With rev-vdW-DF2//r²SCAN+rVV10, we obtain for a full inhibitor layer of dichlorodimethylsilane (bound by SiMe2Cl2 + H* → SiC2H6Cl* + HCl) on amorphous HfO2 with 6.7 OH per nm² (1.19 nm² cell, 3.3 molecules per nm²) (remark: r2SCAN+rVV10 missed its lab check on layers' densities and losses; one patch of a glass that a learned potential made) a mean reaction energy per molecule of -0.26 eV. Calculations on a full inhibitor layer of (dimethylamino)trimethylsilane (bound by SiMe3(NMe2) → SiC5H14N* + ½ H2) on bare Rh(111) (0.99 nm² cell, 2.0 molecules per nm²) with optB88-vdW//r²SCAN+rVV10 (remark: r2SCAN+rVV10 missed its lab check on layers' densities and losses; its electronic state is in doubt) yield a mean reaction energy per molecule of -0.70 eV. With optB88-vdW//r²SCAN+rVV10, we obtain for a full inhibitor layer of (dimethylamino)trimethylsilane (bound by SiMe3(NMe2) → SiC5H14N* + ½ H2) on bare cubic TaN(100), distorted (1.54 nm² surface unit cell, packing density 1.9 molecules/nm²) (remark: r2SCAN+rVV10 missed its lab check on layers' densities and losses; its electronic state is in doubt) a mean reaction energy per molecule of -1.67 eV. With RPBE//r²SCAN+rVV10, we obtain for a full inhibitor layer of (dimethylamino)dimethyl(3,3,3-trifluoropropyl)silane (bound by SiMe2(C2H4CF3)(NMe2) → SiC7H15NF3* + ½ H2) on bare Mo(110) (1.54 nm² cell, 2.0 molecules per nm²) (remark: r2SCAN+rVV10 missed its lab check on layers' densities and losses) a mean reaction energy per molecule of 0.95 eV. With RPBE//r²SCAN+rVV10, we obtain for a full inhibitor layer of benzaldehyde (bound by benzaldehyde → benzaldehyde*) on bare TiN(100) (1.78 nm² cell, 2.2 molecules per nm²) (remark: r2SCAN+rVV10 missed its lab check on layers' densities and losses; some of the full layer's molecules are radicals) a mean reaction energy per molecule of 0.07 eV. Calculations on a full inhibitor layer of butanethiol (bound by BuSH → C4H9S* + ½ H2) on W(110), with half a layer of O in threefold hollows (2×1) (1.70 nm² cell, 5.3 molecules per nm²) with rev-vdW-DF2//r²SCAN+rVV10 (remark: r2SCAN+rVV10 missed its lab check on layers' densities and losses) yield a mean reaction energy per molecule of -1.69 eV.